{"formula": "hydroxylated monoclinic HfO2 (001) facet with 7.6 μ-OH groups per nm²", "case": "surface Hf atom (bonded to 5 O, and to F of the adsorbate; 1.3 Å below the adsorbate-free surface's top heavy atom) beside reacted NF3 (split into NO (with O from the slab, on O) and 3 × F (on Hf)), adsorption density 0.95 nm⁻²", "xc": "PBEsol ΔSCF on r2SCAN+rVV10 geometries", "remark": "its lab check passed, but had no case like this; other products may be lower; less sure for a transition metal in a compound", "Hf 4f7/2 binding energy shift relative to the substrate peak [eV]": 0.04}